Calculated properties

DFT-r2SCAN predicts that Ti2ZnGe3 (space group Amm2) has an occupation n_4p per Ge atom of 3.0 and a normalized first moment of the occupied Ge 4p projected density of states about EF of -3.53 eV. r²SCAN+U predicts that Rb2Fe2O(AsO4)2 (space group Pnma) has an occupation n_4p per As atom of 1.2, a barycentre of the filled part of the As 4p band referenced to the valence band edge Ev of -5.10 eV, an occupation n_2p per O atom of 5.1 and a barycentre of the filled part of the O 2p band referenced to the valence band edge Ev of -2.91 eV.